RPBE ΔSCF on r²SCAN+rVV10 geometries run on bare Ir(111) surface, B atom (in B2H3; bonded to 2 H and B, and to 2 Ir of the surface; one of 2 alike) of reacted B2H6 (split into B2H3 (on Ir) and 3 × H (on Ir)), surface concentration Γ = 0.98 nm⁻² (remark: its lab check passed, but had no case like this; other products may be lower) finished: B 1s BE (vs. EF, one-point calibration to experiment) = 189.00 eV
PBEsol ΔSCF on r²SCAN+rVV10 geometries run on OH-terminated m-HfO2(-111) (terminal OH: 2.3 nm⁻², bridging OH: 2.3 nm⁻²), B atom (bonded to 4 H and B; one of 2 alike) of intact adsorbed B2H6, surface concentration Γ = 0.76 nm⁻² (remark: its lab check passed, but had no case like this; at best metastable, as a reacted form is lower) finished: B 1s core-level binding energy (CLBE, from the surface's pre-adsorption vacuum level, aligned to one measured peak) = 195.65 eV